1. MgZrN2 (I41/amd): DFT-LDA volume 11.0 Å3/atom
2. barium copper oxide BaCu3O4 (Cmmm), copper-site lithium (site 1 of 2), 8.33% Li doping: HSE (remark: doubtful) calculated maximum gap around the Fermi energy 1.902 eV, calculated electronic gap between occupied and empty levels 0.000 eV, net spin magnetisation per cell 4 μ_B, maximum spin magnetic moment on a single atom 0.636 μ_B
3. zirconium copper germanide ZrCuGe2 (P4/nmm), copper-site silver, 1-in-8 replacement: r²SCAN a-axis lattice constant 3.795 angstrom, lattice parameter c 9.277 angstrom, mean distance between the dopant and its 8 nearest neighbours 2.639 angstrom, relative change in volume per atom 1.220 %
4. NbMoNi2Al4 intermetallic (P-4m2), neutral molybdenum-site vacancy, 32-atom simulation cell, with respect to the elemental phases: OFR2 (remark: doubtful: it includes the strain energy of another functional's geometry) formation energy E_f 0.75 eV
5. nickel tin arsenide Ni2SnAs (Pmmn), (001) surface plane, 13.0 Å thick layer: mBEEF work function Φ 4.65 eV
6. CsH2N (P1), neutral Cs vacancy, 52-atom cell: GGA-PBEsol net spin magnetisation per cell 1 μ_B
7. scheelite YNbO4, niobium-site tellurium, 1-in-10 replacement: LDA+U net spin magnetisation per cell 0.999 μ_B, maximum spin magnetic moment on a single atom 0.162 μ_B
8. Pd2CuAl intermetallic (I4/mmm), palladium-site iron, 10% Fe doping: GGA-PBEsol a-axis lattice constant 3.979 angstrom, lattice parameter c 6.711 angstrom, mean distance between the dopant and its 12 nearest neighbours 2.651 angstrom, relative change in volume per atom -0.895 %
9. CoAl3 intermetallic (P6_3/mmc), (0001) surface plane, 3.7 Å thick layer: DFT-LDA work function Φ 3.77 eV
10. manganese cadmium arsenide MnCd7As16 (C2), short dopant–dopant distance: HSE net spin magnetisation per cell 10 μ_B, maximum spin magnetic moment on a single atom 4.606 μ_B, defect–defect interaction energy (negative if attractive) -0.004 eV
11. As6 In8 P1 Sb1 (Cm), neutral arsenic-site vacancy (site 4 of 6), 32-atom simulation cell, with respect to the elemental phases: HSE (remark: doubtful: it includes the strain energy of another functional's geometry) formation energy E_f 2.48 eV
12. MgPbSSe (P-6m2), P substituting for S (next to 6 Mg), 1 in 8: GGA-PBEsol (remark: doubtful) substitutional energy 2.54 eV
13. yttrium platinum silicide Y2PtSi3 (P6/mmm), silicon-site germanium, 1-in-12 replacement: r²SCAN substitutional energy 0.26 eV
14. Ag2 Li1 P1 Se4 (I-42m): HSE volume 25.0 Å3/atom
15. Ta5Nb3 (P4/mmm): BEEF-vdW (remark: doubtful: it includes the strain energy of another functional's geometry) heat of formation 0.00 eV atom⁻¹
16. SrPd2Au4 (I4/mmm): HSE (remark: doubtful: it includes the strain energy of another functional's geometry) heat of formation -0.44 eV atom⁻¹